With SCAN, we obtain for Cd2ZnSe3 [Cc] (remark: doubtful: it includes the strain energy of another functional's geometry) a formation energy of -0.7 eV per atom.

With MACE-MPA-0 (machine-learned potential), we obtain for LaY2Tl3S3TeSe2 [Cm, No. 8] a formation energy of -1.4 eV per atom.

With DFT-PBEsol, we obtain for CaZrH6 [Fm-3m, No. 225] a formation energy of 0.0 eV per atom.

Calculations on ScAuAg [I4mm, No. 107] with BEEF-vdW yield a formation energy of -0.5 eV per atom.

With DFT-PBEsol, we obtain for Nb2V2CN3 [P2/m] a formation energy of -1.0 eV per atom.

Calculations on Pt3S2Se4 [Cm, No. 8] with BEEF-vdW (remark: doubtful: it relaxed to a cell whose proportions differ from the given one's by over 8%) yield a formation energy of -0.3 eV per atom.

Calculations on Ta2VCo2Cu [C2/m, No. 12] with rVV10 (remark: doubtful: it includes the strain energy of another functional's geometry) yield a formation energy of -0.1 eV per atom.

With r2SCAN+rVV10, we obtain for IrSiTe [P21/c] a formation energy of -0.5 eV per atom.

With DFT-r2SCAN, we obtain for VMo [Imma, No. 74] a formation energy of -0.1 eV per atom.

With MACE-MPA-0 (machine-learned potential), we obtain for CuGa2S4 [I-4, No. 82] a formation energy of -0.5 eV per atom.

Calculations on In3AlAs3Sb [R3m] with DFT-r2SCAN yield a formation energy of -0.3 eV per atom.

With DFT-PBEsol, we obtain for Ti2Mo2C3 [I4/mmm] a formation energy of -0.5 eV per atom.

With DFT-r2SCAN, we obtain for W8AlC3 [P422, No. 89] a formation energy of 0.4 eV per atom.

Calculations on Lu2AlSi2 [Immm] with r2SCAN+SOC yield a formation energy of -0.7 eV per atom.

Calculations on K2GaO2F [P-3m1, No. 164] with DFT-HSE06 yield a formation energy of -2.0 eV per atom.

With DFT-PBEsol, we obtain for CaAg2Se2 [P-3m1, No. 164] a formation energy of -0.8 eV per atom.